First-principles data

formula; system; theory; remark; C_Q (e²qQ/h) of ¹⁷O [MHz]
reduced-density amorphous InGaZnO4 (ρ = 4.75 g cm⁻³); "O atom (bonded to 1 Ga and 2 Zn; 3.84 Å from the defect) at interstitial H (charge +1; as a hydroxyl; nearest metals Ga at 2.4 Å, Ga at 2.6 Å, Zn at 2.7 Å, Zn at 2.9 Å and In at 3.2 Å)"; LAK on r2SCAN geometries; "such values missed their lab check; a learned potential made the glass"; 3.71